DFT results

With HSE06 hybrid DFT, we obtain for Be3SeS2 (Cc) a cell volume per atom of 15.2 Å³ per atom. With TASK, we obtain for orthorhombic As5Cd2Ga4InS5Zn3 (#25) a computed TASK band gap indirectness (E_dir − Eg) of 0.00 eV. Calculations on tetragonal Cu3KO4 (#123) (temperature: 300) with r2SCAN+U yield a four-phonon contribution to the total scattering rate of heat-carrying phonons at 300 K (BTE, r2SCAN+U) of 19.1 % and a r2SCAN+U BTE phonon MFP at 50% thermal conductivity accumulation at 300 K of 8.5 nm. With r2SCAN meta-GGA, we obtain for SnMoO4 (P213) a bulk modulus of 20 GPa.